Calculated properties

Crystal, Case, Theory, Remark, "log10 θ_eq of the intact molecule at 250 °C, neglecting reactions"
"Ru (0001), bare", "bis(ethylcyclopentadienyl)ruthenium adsorbed on a full inhibitor layer of phenol (bound by phenol → C6H5O* + ½ H2; 2.5 per nm²), less one molecule per cell,, 1.57 nm² periodic slab, gas held at 10 Pa", transition-state theory on optB88-vdW//r²SCAN+rVV10, not checked against measurements; with estimated vibrations, -4.2
non-crystalline HfO2 with 6.7 surface OH groups per square nanometer, "HfCl4 adsorbed on a full inhibitor layer of 1-hexyne (bound by BuCCH + OH* → C6H9* + H2O; 5.0 per nm²), less one molecule per cell,, 1.19 nm² periodic slab, gas held at 10 Pa", transition-state theory on optB88-vdW//r²SCAN+rVV10, not checked against measurements; it binds more strongly between the inhibitors; one patch of a glass that a learned potential made; rates may be too high at low temperature; with estimated vibrations, -5.9
clean TiN(100), "trimethylindium adsorbed on a full inhibitor layer of aniline (bound by aniline → C6H6N* + ½ H2; 4.5 per nm²), 1.78 nm² periodic slab, gas held at 10 Pa", transition-state theory on r²SCAN+rVV10, not checked against measurements; with estimated vibrations, -7.5
α-cristobalite SiO2(101) with 4.9 OCH3 per nm², "Mo(CO)6 adsorbed, 1.63 nm² cell, gas at 10 Pa", transition-state theory on r²SCAN+rVV10, "not checked against measurements; a lower, reacted state exists", -8.9